[r2SCAN meta-GGA] hexagonal SnRu (space group #191): mass density = 9.24 g/cm^3, energy relative to the most stable decomposition products = 120 meV atom⁻¹, energy of cohesion = 4.78 eV atom⁻¹, DOS(E_F) = 0.72 per eV per atom
[r2SCAN meta-GGA] cubic ZnNi4Tm (space group #216): mass density = 9.96 g/cm^3, energy relative to the most stable decomposition products = -17 meV atom⁻¹, DOS(E_F) = 0.56 per eV per atom
[r2SCAN+rVV10] beta-AgI (space group #186): mass density = 5.63 g/cm^3, energy relative to the most stable decomposition products = 22 meV atom⁻¹, energy of cohesion = 2.56 eV atom⁻¹; vs measured: density = 5.68 g/cm³ (iodyrite); AgI (phase not stated): cohesive energy = 109 kcal/mol
[r2SCAN meta-GGA] Ba3NiCu2 (space group Cmcm): mass density = 4.96 g/cm^3, energy relative to the most stable decomposition products = 76 meV atom⁻¹, energy of cohesion = 3.05 eV atom⁻¹, DOS(E_F) = 0.75 per eV per atom